CdSnS2 (#160), +0.75% uniaxial strain along [1-100] / PBE+D3(BJ) / calculated direct band gap: 0.695 eV
FeNiB2 (#38), -2% uniaxial strain along [010] / PBEsol / atomic volume: 7.7 Å³/atom
CSi7 (#8) / PET-OMAD-S (machine-learned potential) / atomic volume: 17.2 Å³/atom
InGa3As2Sb2 (#38), +1.5% biaxial strain in the (010) plane / PBE / atomic volume: 29.0 Å³/atom
CsCl-type CuTi / RPBE (remark: doubtful) / magnetic moment: 0.45 μB/atom
cubic perovskite PbTiO3 / r2SCAN0 / calculated bandgap: 3.74 eV
CoNiGe2 (#4) / LDA / electronic DOS in a window of about ±0.2 eV centered on the Fermi energy: 0.502 states/eV per atom
NiAs-type BaO (P63/mmc) / r2SCAN / atomic volume: 20.9 Å³/atom